Within DFT (r2SCAN), HfTi3Ta4Si4 in Amm2 is found to have an enthalpy of formation of -0.59 eV/atom. Ca2Pd6Ge3 in P-62m was studied in DFT (r2SCAN), where its atomic volume equals 18.4 Å3/atom. The (110) face of Tl5Br4I in I4/mmm (d_slab = 10.0 Å) was studied in DFT (PBEsol), where its γ_surf equals 0.08 J m-2. An Al-on-In substitution (site 3 of 4) in In2GaPAs2 in P3m1 (substituted fraction x = 1/12) was studied in r2SCAN50, where its calculated maximum gap around the Fermi energy equals 2.900 eV and its calculated ε(lowest unoccupied) − ε(highest occupied) equals 2.900 eV. The (100) face of Y5SiSe4 in I4/m (d_slab = 13.6 Å) was studied in MS1, where its vacuum work function equals 2.47 eV. The (110) face of TiAuZn2 in F-43m (d_slab = 4.4 Å) was studied in r2SCAN+SOC (remark: doubtful: it includes the strain energy of another functional's geometry), where its γ_surf equals 1.29 J m-2. Within DFT (PBEsol), the (100) face of CeRh2Ge2 in I4/mmm (d_slab = 4.1 Å) (remark: doubtful) is found to have a net magnetic moment μ of 0.05 Bohr magnetons per atom. The neutral Sb vacancy (site 2 of 2) in In2Al5As5Sb2 in Cm (42 atoms per supercell) was studied in DFT (LDA) (remark: doubtful: the moment doesn't fit the electron count, so bands are partly filled on this k-mesh), where its total spin magnetic moment of the cell equals 0.879 μB and its largest local magnetic moment (spin contribution) equals 0.186 μB. Neutral Ge on the Mn site in CaIrO3-type manganese metagermanate (30-atom cell, chemical potentials of the pure elements) was studied in DFT (r2SCAN) (remark: not the ground state), where its defect formation enthalpy ΔHf equals 2.52 eV. A (010) film of La2C2O (about 9 Å thick (on the ordered crystal's own axes), with Si for the outermost C) was studied in hybrid DFT (HSE06), where its calculated electronic band gap equals 0.00 eV. Within PBEsol+DMFT, the (010) face of FePd5 in Cmmm (d_slab = 11.4 Å) is found to have a long-time d-shell moment in the paramagnet (maximum over sites) of 3.029 μB and an instantaneous d-shell moment (maximum over sites) of 3.131 μB. The (001) face of RuRh5Al6 in Immm (d_slab = 12.6 Å) was studied in optB88-vdW, where its vacuum work function equals 4.72 eV.